gaseous In(OiPr)⁻, doublet, anion of: isopropoxoindium by ωB97X-D3(BJ) -> zero-point vibrational energy 2.626 eV
substrate-free ultrathin film of anatase-type TiO₂ (parent space group I41/amd, (101) orientation, 4 cation layers), 2 by 1 cell, each surface having taken up 5 H₂O for every 39 Å² by r2SCAN+rVV10 (remark: not checked against measurements; some molecules are loosely bound and turn easily; sensitive to the arrangement of H; the k-mesh can miss a band edge) -> ionisation energy (mean of both faces) 6.95 eV, EA (average of both surfaces) 4.26 eV, computed bandgap energy (counting any surface states) 2.69 eV
O_Ni defect 5.0 Å beneath the Ni/Si-terminated (010) surface of NiSi, shortest axis b, longest axis c, oxygen relaxes out of the lattice site by rev-vdW-DF2 -> signed vertical distance of O above the clean slab's top atoms -5.03 angstrom, off-site displacement of O 1.10 angstrom, nearest-neighbor O–Si distance 1.75 angstrom, Bader net atomic charge Q(O) -1.69 e, maximum displacement of the host atoms 0.31 angstrom
amorphous InGaZnO4 of low density (5.24 g/cm³), Ga atom (neighbours O at 1.81, 1.84 and 1.87 Å; H at 1.62 Å; nearest metal Zn at 3.13 Å; 1.6 Å from the defect) at an O vacancy holding one H (charge +1; as H on metal; the missing O was bonded to 1 In, 1 Ga and 1 Zn; nearest metals Ga at 1.6 Å, Zn at 2.1 Å, In at 2.5 Å, Zn at 3.0 Å and In at 3.6 Å) by LAK ΔSCF on r2SCAN geometries (remark: not checked against measurements; a learned potential made the glass; without the cell's charged background, about 0.2 eV higher per unit of positive charge) -> Ga 2p chemical shift in binding energy, referenced to the average of all Ga sites in the defect-free film 0.35 eV
alpha-quartz silica (space group P3₂21), Hᵢ-Oᵢ pair, charge 0, spin 1/2, about C1 symmetry, nucleus: O with 2 Si at 1.60 to 1.61 Å, 2.32 Å from the atom with the most spin by DD-PBE0 on HSE06 geometries -> ¹⁷O A_iso -32.7 MHz, axial component of the ¹⁷O hyperfine tensor, (A∥ − A_iso)/2 -9.83 MHz, ¹⁷O quadrupolar coupling constant CQ -5.81 MHz, local spin population from Voronoi analysis 0.051 electrons
gaseous InMe3(OH2), name: aquatrimethylindium by binary-encounter-Bethe (BEB) theory on Hartree-Fock orbitals with an ωB97M-V threshold (remark: not checked against measurements) -> total ionization cross section at an incident electron energy of 70 eV 16.0 Å², total ionization cross section at an incident electron energy of 100 eV 15.7 Å², total ionization cross section at an incident electron energy of 200 eV 12.6 Å², total ionization cross section at an incident electron energy of 500 eV 7.57 Å², total ionization cross section at an incident electron energy of 1000 eV 4.64 Å²
Ta adatom on CuAl₂-structured Ta₂Si(211) with Si termination, bulk-terminated surface by DFT-PBEsol (remark: the same calculation in r2SCAN missed its lab check on pure metals' adatoms; its lowest form is Ta on Si's site plus Si adatom; another, rearranged cut of this plane is lower; this ideal face wouldn't be stable in equilibrium) -> energy barrier for migration transverse to [-111] from the lowest metastable minimum on the path 2.01 eV, transition-state energy relative to the unreconstructed defect for migration perpendicular to [-111] 1.96 eV
gas-phase dissociation NiCl2(cod)⁻ → NiCl2⁻ + cod, cod: 1,5-cyclooctadiene by ωB97M-V//ωB97X-D3(BJ) (remark: not checked against measurements) -> ΔE_diss(0 K) 0.54 eV
nickel diffusion along the Σ5 (210)[001] symmetric tilt grain boundary in fcc copper by RPBE (remark: the same calculation in r2SCAN missed its lab check) -> Ni_Cu–V_Cu pair migration barrier along [1-20] 0.44 eV, energy barrier for Ni interstitial or interstitialcy migration along [001] 0.58 eV, energy barrier for Ni interstitial or interstitialcy migration along [1-20] 0.84 eV
clean Si(001)-2×1, with one Ge atom just under the site, reaction Si2H6(g) → Si2H5* + H* (dissociative adsorption) at the two atoms of one dimer (bare Si and bare Si), 2.36 nm² cell by r2SCAN+rVV10 -> zero-point vibrational energy (ZPVE) correction to the barrier height, measured from the adsorbed state -0.02 eV, ZPE correction to the apparent activation barrier, measured from the separated reactants 0.00 eV, zero-point vibrational energy (ZPVE) correction to the adsorption energy of the reactant before it reacts 0.02 eV, ZPE correction to the reaction energy, separated reactants → product 0.04 eV
polar orthorhombic HfO₂ (space group 29) with a cation-site Ce fraction of 6.25%, (111) film with εxx = εyy = -2% in the film plane, one Hf₃₀Ce₂O₆₄ SQS supercell, homogeneous reversal via space group Pbcm, O atoms traversing the cation planes by DFT-r2SCAN (remark: the same calculation in r2SCAN+rVV10 missed its lab check; real films switch at far lower fields) -> intrinsic coercive field from the maximum slope of the switching path, forward 19.4 MV/cm, homogeneous-switching coercive field from the path's steepest slope, backward 18.4 MV/cm
gaseous SnMe3 by ωB97M-V//PBE0-D3(BJ) -> multiplicity of the most stable spin state 2
Zr–O bond cleavage in ZrF₃-OZr(OH)₃ (a cluster model of ZrO₂) by HCl in aqueous solution, with 3 extra waters treated explicitly, 1 mol L⁻¹ preassembled etchant, metal first coordinates the incoming group by LC-ωPBE-D3(BJ)/SMD//B3LYP-D4 (remark: this method missed its lab check; the change with temperature is unreliable; the metal has fewer neighbors than in many solids, so may react far more easily than its film; the metal may hold too few waters; ωB97M-V's barriers on metals are below measured ones; forms with a further bridge, which can be much lower, were left out) -> log₁₀(k_TST/s⁻¹) per bond (80 °C, [preassociated etchant] = 1 M) 4.3
the reaction AlH(CH3)2F* + RhF5* → Rh(CH3)F5* + AlH(CH3)F* on Al/Rh-terminated RhAl(110) by harmonic transition-state theory on optB88-vdW//rev-vdW-DF2 (remark: the same calculation in rev-vdW-DF2 missed its lab check on barriers; a pose with a barely broken bond is lower; only an estimate, as no saddle converged) -> log10(kf/s⁻¹) at 200 °C, per site at unit coverages 0.5, log10(kf/s⁻¹) at 300 °C, per site at unit coverages 2.4, log10(kf/s⁻¹) at 400 °C, per site at unit coverages 3.7
gas-phase dissociation LaH(vinyl)2 → La(vinyl)2 + H by ωB97M-V//ωB97X-D3(BJ) (remark: not checked against measurements) -> bond dissociation energy D_0 3.07 eV
(0001) face of beta-Si₃N₄ bearing 6.0 NH₂ and 6.0 NH species per square nanometre, Br atom (bonded to Br) of intact adsorbed Br2, coverage = 0.67/nm2 by HSE06 ΔSCF on r2SCAN+rVV10 geometries (remark: not checked against measurements; less sure, as electrons probably drifted into a level that the hole pulls down) -> Br 3d5/2 core-electron binding energy shift (ΔCEBE) relative to Br bound to Br in an isolated Br₂ molecule -4.67 eV
amorphous In-Ga-Zn oxide (In:Ga:Zn = 3:1:2), Ga atom (bonded to 4 O; 3.54 Å from the defect) at an O vacancy (charge +2; the missing O was bonded to 2 In and 1 Ga; nearest metals In at 2.3 Å, In at 2.4 Å, Ga at 2.6 Å, Zn at 3.4 Å and Ga at 3.5 Å) by DFT-r2SCAN (remark: not checked against measurements; a learned potential made the glass; without the cell's charged background, about 0.2 eV higher per unit of positive charge; with the core hole its sign may differ) -> initial-state Ga 1s core-level shift (CLS) from the mean Ga binding energy in the defect-free film 0.29 eV, Ga 1s binding energy shift in the initial-state approximation, relative to the same atom without the defect 0.12 eV
bare W(110) versus amorphous SiO2 with 4.1 OH per nm², initial uptake of tetraisopropoxohafnium after the inhibitor acetylacetone (enol) (100 Pa; a layer with a one-molecule gap in each cell wherever it stays), precursor at 10 Pa by transition-state theory on r2SCAN+rVV10 (no better than guessing on published processes) (remark: this method missed its lab check on sticking probabilities; first steps on ideal surfaces, not a film's selectivity; one patch of a glass that a learned potential made; the limits are for a further step that takes 1 s or no time; the slab has a lower form; this approach missed its lab check on selectivity; uptake on W(110) is rough) -> lower estimate of log10 of the relative uptake rate, W(110) vs. SiO₂, at T = 150 °C -4.5, lower estimate of log10 of the relative uptake rate, W(110) vs. SiO₂, at T = 250 °C -8.0, lower estimate of log10 of the relative uptake rate, W(110) vs. SiO₂, at T = 350 °C -10.3, upper limit of log10(R_W(110)/R_SiO₂) for uptake at 150 °C 0.0, upper limit of log10(R_W(110)/R_SiO₂) for uptake at 250 °C 0.0, upper limit of log10(R_W(110)/R_SiO₂) for uptake at 350 °C -0.1
H₂O + SiH(SiH₃)₂(SiH₂OH) reaction yielding SiH₂(OH)₂ + SiH₂(SiH₃)₂ in water, undissociated solutes at 1 mol L⁻¹ in pure water, no explicit solvent molecules by PBE0-D3(BJ)/SMD//B3LYP-D4 (remark: checked against only a few measurements) -> Gibbs free energy of reaction at 25 °C -87.8 kJ/mol
KNa2 (space group P63/mmc), r2SCAN structure by r2SCAN + Boltzmann transport with a constant relaxation time (remark: this method missed its lab check on Hall coefficients for a constant mean free path; a lower, magnetic state may exist) -> ordinary Hall coefficient for B ∥ a and ωcτ ≪ 1 at 295 K (RH < 0 for electrons) -3.15 ×10⁻¹⁰ m³/C, low-field ordinary RH (295 K, H ∥ c) -2.07 ×10⁻¹⁰ m³/C, ordinary Hall effect (OHE) coefficient averaged over orientations at 295 K (weak field, negative for electrons) -2.79 ×10⁻¹⁰ m³/C
Ge + Xe system (two neutral atoms in free space), state: lowest found, energy reference: free atoms by scalar-relativistic r2SCAN (remark: not checked against measurements) -> interaction energy at a separation of 1.3 Å 62.51 eV, interaction energy at a separation of 1.4 Å 43.43 eV, interaction energy at a separation of 1.5 Å 30.19 eV, interaction energy at a separation of 1.6 Å 20.94 eV, interaction energy at a separation of 1.8 Å 9.925 eV, interaction energy at a separation of 2 Å 4.544 eV
the gas-phase reaction Ru(tmm)(CO)2 + Si(OH)3(Si(OH)3) → Ru(Si(OH)3)2(tmm)(CO)2, second reactant: a molecular model of an oxygen vacancy, which is an Si-Si bond; surface modeled: silica; tmm: trimethylenemethane by PW6B95-D3(BJ)//ωB97X-D3(BJ) (remark: not checked against measurements) -> enthalpy change from reactants to products at 298 K -166.7 kJ/mol
gallium nitride (GaN) (space group P6₃mc), Cr substituting for Ga at an a-type threading edge dislocation (TED), Burgers vector 1/3⟨11-20⟩, line along [0001], glide plane (1-100), core structure: 5/7 ring, one defect per 10.4 Å of line by dielectric-dependent r2SCAN hybrid on r2SCAN geometries (remark: the same calculation in r2SCAN missed its lab check in Si) -> E_bind to the dislocation, positive when bound, EF at 51% of Eg from the valence band maximum, q_core = 0 and q_bulk = +1 0.69 eV
IrAl (space group Pm-3m), free-standing (110) nanofilm (thickness 0.21 nm), 1 atom thick, at 300 K, current in the [1-10] direction by PBEsol on rescaled r2SCAN geometries (remark: not checked against measurements) -> Sharvin conductance per unit width with EF shifted by -0.2 eV 4.24 G₀/nm, Sharvin conductance per unit width with EF shifted by -0.1 eV 4.20 G₀/nm, Sharvin conductance per unit width with EF shifted by +0.1 eV 3.90 G₀/nm, Sharvin conductance per unit width with EF shifted by +0.2 eV 3.80 G₀/nm
bond scission of adsorbed Mo(OH)Cl₃ that gives MoOCl₃* and H* on molybdenum (110) by rev-vdW-DF2 -> O-H separation at the saddle point for the dissociating bond 1.21 angstrom, abs(ν_imag) at the TS, rigid slab 1262 cm^-1, Bader charge on the adsorbate in the transition state (net) -1.86 e, zero-point energy correction to the forward activation energy -0.18 eV
AlSb (space group F-43m), antiphase boundary on (110), after sliding sideways from the ideal structure, repeated every 30 Å by HSE06 on r2SCAN geometries (remark: not checked against measurements) -> computed band-gap shrinkage 0.354 eV, valence band edge shift with respect to the perfect crystal 0.281 eV, conduction-band-edge shift with respect to the defect-free crystal, ΔE_CBM -0.073 eV, computed band gap of the perfect crystal 1.768 eV
gas-phase reaction SiMe3(tBu) → SiHMe3 + Me2C=CH2 by PBE0-D3(BJ) (remark: not checked against measurements) -> reaction enthalpy change, ΔH_rxn (298 K) 111.3 kJ/mol, ΔS_rxn at 298 K and 1 bar 177 J/(mol K)
Rh₂Si (space group Pnma), (110) surface, outer planes as cut: Si/Rh/Rh/Rh at depths of 0.0/0.2/0.6/0.8 Å, axes: 5.5 × 3.9 × 7.4 Å by optB88-vdW//rev-vdW-DF2 (remark: not checked against measurements) -> electron work function 4.98 eV
dissociative electron attachment to gas-phase Si(O)HBr yielding O⁻ and SiHBr by B2GP-PLYP-D3(BJ)//ωB97X-D3(BJ) (remark: not checked against measurements) -> thermodynamic threshold energy at 0 K 4.65 eV
gas-phase reaction AlMe2(OiPr) + HF → AlMe2F + iPrOH by ωB97M-V//PBE0-D3(BJ) (remark: not checked against measurements; the reactants first form a complex; the barrier from the reactants' complex may be much higher) -> HTS − ΣH(separated reactants) at 298 K, one step -40.8 kJ/mol, single-step Gibbs energy of the transition state relative to separated reactants at 298 K and 1 bar 2 kJ/mol, single-step Gibbs energy of the transition state relative to separated reactants at 500 K and 1 bar 32 kJ/mol, single-step Gibbs energy of the transition state relative to separated reactants at 700 K and 1 bar 62 kJ/mol
Ti₂CN (space group I4₁/amd), silver diffusion via vacancies, ordered compound, not a random alloy, X_Ti–V_Ti pair (X = migrating atom) by DFT-r2SCAN (remark: not checked against measurements; activation energies built on it missed their lab check) -> barrier to migration parallel to the (001) plane 4.60 eV, upper bound on the 3D migration barrier 4.65 eV, E_saddle,max (solute hops) − E_min (solute–vacancy pair) 3.51 eV
amorphous ternary oxide containing indium and zinc in a mole ratio of 1 to 3, O atom (neighbours Zn at 1.90 Å (which has 4 O), Zn at 1.92 Å (4 O), Zn at 2.01 Å (4 O), In at 2.36 Å (6 O); H at 2.27 Å; 2.27 Å from the defect) at interstitial H (charge -1; as H on metal; nearest metals Zn at 1.6 Å, Zn at 1.7 Å, In at 2.7 Å, Zn at 2.7 Å and In at 2.8 Å) by DFT-r2SCAN (remark: such values missed their lab check; a learned potential made the glass; usually not the lowest form at this charge) -> electric quadrupole coupling constant C_Q of the O-17 nucleus 3.12 MHz, EFG asymmetry parameter η 0.38